Computed values

formula & space group & case & theory & remark & result \\
\hline
FeCo$_4$Pd$_2$Pt$_3$ & Pmm2 & under 5 GPa pressure & PBEsol & - & distance from Fe to its farthest first-shell neighbor 2.682 angstrom; relative volume change -2.013 % \\
selenium dioxide & Aea2 & - & r2SCAN & doubtful & m$_h$* (harmonic average over directions) 1.642 m0 \\
pyrite platinum pernitride & - & biaxially strained by -0.5% in the (111) plane & PBEsol & - & computed direct gap E$_g$,dir 1.828 eV \\
MgZrRuRh & P-42m & - & r2SCAN+rVV10 & - & computed energy gap 0.00 eV \\
ZrPd$_2$Si$_3$ & I4/mmm & - & r2SCAN & - & crystallographic density D$_x$ 6.641 g/cc; mean nearest-neighbor separation 2.463 angstrom; length of lattice vector a 3.974 angstrom; c-axis length 24.59 angstrom; Pd-site bond distance averaged over the first neighbor shell 2.383 angstrom \\
AgCu$_3$Au$_3$In & P-6m2 & - & HSE06 & - & computed energy gap 0.00 eV \\
Na2SrSiSe4 & I-42m & - & r2SCAN & - & V/N 27.0 Å3/atom \\
uranium borocarbide & Cmcm & biaxially strained by +2.4% in the (001) plane & HSE06 & - & mean density of states in a window of roughly ±0.2 eV centred on E$_F$ 0.568 states/eV per atom; E$_{strained}$ − E$_{unstrained}$ 21.40 meV/atom; average in-plane stress (tensile positive) 12.26 GPa \\